Simulation summary

## w-aluminium nitride, pair made of a Sc dopant on an Al site and a Ge dopant on an Al site (Sc<sub>Al</sub>–Ge<sub>Al</sub>), charge 0, spin 1/2, about C1 symmetry, nucleus: Sc with 4 N at 2.05 to 2.10 Å, part of the defect, 2.86 Å from the atom with the most spin
r2SCAN on HSE06 geometries results
remark: transition-metal guests' couplings missed their lab check; this charge is never the stable one
scandium-45 isotropic hyperfine constant: 36.6 MHz
⁴⁵Sc dipolar hyperfine coupling constant T (A<sub>∥</sub> = a<sub>iso</sub> + 2T): 21.8 MHz